Relaxed structures from a DFT study of these cases:
- solid Re(C6H5O)(CO)3 (C6H5O has SMILES [O-]C=C1C=CC=C1); molecular crystal
- gaseous Re(C6H5O)(CO)3 (C6H5O has SMILES [O-]C=C1C=CC=C1)

They can include metastable forms, forms that only their symmetry keeps from distorting, and reference structures, such as a clean host or a free molecule. Many lattices were held, and may come from another functional.

The crystal (Re(C6H5O)(CO)3), relaxed in rev-vdW-DF2 with the lattice free:
{"group": "P2_1/c", "cell": {"a": 8.109, "b": 11.527, "c": 12.348, "beta": 128.25}, "sites": [["C", "4e", 0.1108, 0.176, 0.772], ["C", "4e", 0.1714, 0.0986, 0.2468], ["C", "4e", 0.2175, 0.2337, 0.6081], ["C", "4e", 0.247, 0.6986, 0.6169], ["C", "4e", 0.2691, 0.6022, 0.5554], ["C", "4e", 0.2857, 0.5773, 0.1102], ["C", "4e", 0.2942, 0.6974, 0.0755], ["C", "4e", 0.3295, 0.6444, 0.4744], ["C", "4e", 0.3436, 0.7328, 0.9861], ["H", "4e", 0.2035, 0.6961, 0.6844], ["H", "4e", 0.2447, 0.5116, 0.5665], ["H", "4e", 0.3028, 0.5105, 0.0527], ["H", "4e", 0.3553, 0.5921, 0.4127], ["H", "4e", 0.3884, 0.6745, 0.9391], ["O", "4e", 0.1673, 0.1125, 0.8628], ["O", "4e", 0.2638, 0.5495, 0.1971], ["O", "4e", 0.2697, 0.0212, 0.3221], ["O", "4e", 0.3381, 0.2035, 0.5914], ["Re", "4e", 0.0014, 0.2204, 0.1195]]}

A free molecule (9 C, 5 H, 4 O and 1 Re atoms), relaxed in rev-vdW-DF2:
19
pbc="F F F"
H -2.089 -2.297 0.535
H -1.098 2.23 -1.444
H 0.256 2.727 0.856
H -2.144 -0.259 -1.274
H 0.017 0.545 2.455
O 0.767 -2.082 -2.722
O 2.914 1.681 -1.856
O 2.881 -1.559 1.155
O -1.308 -2.036 2.407
C 0.803 -1.294 -1.86
C 2.115 1.012 -1.327
C 2.096 -0.975 0.52
C -1.554 -1.647 1.273
C -0.991 1.545 -0.607
C -0.277 1.809 0.618
C -1.542 0.238 -0.516
C -0.397 0.672 1.458
C -1.195 -0.315 0.771
Re 0.746 0.002 -0.443
